Computed values

We ran r2SCAN meta-GGA on Y2RhIr3Ge4 (space group P-4m2) and found that its Y 4d orbital occupancy per atom is 2.0, its yttrium 4d band centre (filled states only, Fermi level at zero) is -2.76 eV, its Rh 4d orbital occupancy per atom is 8.4, its rhodium 4d band centre (filled states only, Fermi level at zero) is -2.88 eV, its Ir 5d orbital occupancy per atom is 8.1 and its iridium 5d band centre (filled states only, Fermi level at zero) is -3.15 eV.
We ran r2SCAN meta-GGA on orthorhombic palladium tin germanide Pd4SnGe (space group Pnma) and found that its Pd 4d orbital occupancy per atom is 9.3, its palladium 4d band centre (filled states only, Fermi level at zero) is -3.23 eV, its Sn 5s orbital occupancy per atom is 1.4, its tin 5s band centre (filled states only, Fermi level at zero) is -8.10 eV, its Sn 5p orbital occupancy per atom is 2.6 and its tin 5p band centre (filled states only, Fermi level at zero) is -3.81 eV.
We ran r2SCAN meta-GGA on cubic intermetallic HfTaNb2 (space group Fm-3m) and found that its Hf 5d orbital occupancy per atom is 3.0, its hafnium 5d band centre (filled states only, Fermi level at zero) is -1.63 eV, its Ta 5d orbital occupancy per atom is 3.9, its tantalum 5d band centre (filled states only, Fermi level at zero) is -1.54 eV, its Nb 4d orbital occupancy per atom is 4.3 and its niobium 4d band centre (filled states only, Fermi level at zero) is -1.59 eV.
We ran r²SCAN+rVV10 on koettigite (Zn3(AsO4)2·8H2O) and found that its Zn 3d orbital occupancy per atom is 10, its mean energy of the filled zinc 3d states measured from the valence band edge is -3.71 eV, its H 1s orbital occupancy per atom is 0.4, its mean energy of the filled hydrogen 1s states measured from the valence band edge is -7.15 eV, its As 4s orbital occupancy per atom is 0.5 and its mean energy of the filled arsenic 4s states measured from the valence band edge is -8.52 eV.
We ran r²SCAN+rVV10 on rhombohedral calcium zirconium antimonide CaZrSb2 (space group R-3m) and found that its Zr 4d orbital occupancy per atom is 2.9, its zirconium 4d band centre (filled states only, Fermi level at zero) is -2.46 eV, its Sb 5s orbital occupancy per atom is 1.7, its antimony 5s band centre (filled states only, Fermi level at zero) is -9.22 eV, its Sb 5p orbital occupancy per atom is 4.2 and its antimony 5p band centre (filled states only, Fermi level at zero) is -2.37 eV.
When K2Pu2SnS6 (space group C2/m) is calculated with r²SCAN+rVV10, the K 3p orbital occupancy per atom is 6.0, the mean energy of the filled potassium 3p states measured from the valence band edge is -14.21 eV, the Pu 6d orbital occupancy per atom is 2.0, the Pu 5f orbital occupancy per atom is 5.3, the mean energy of the filled plutonium 5f states measured from the valence band edge is -0.72 eV and the Sn 5s orbital occupancy per atom is 1.2.
We ran r2SCAN meta-GGA on La3Pd7Ga4 (space group C2/m) and found that its Ga 4s orbital occupancy per atom is 1.2, its gallium 4s band centre (filled states only, Fermi level at zero) is -6.53 eV, its Ga 4p orbital occupancy per atom is 2.0 and its gallium 4p band centre (filled states only, Fermi level at zero) is -2.72 eV.
When rhombohedral lanthanum yttrium arsenide La5Y3As8 (space group R-3m) is calculated with r²SCAN+rVV10, the As 4p orbital occupancy per atom is 4.0 and the arsenic 4p band centre (filled states only, Fermi level at zero) is -1.82 eV.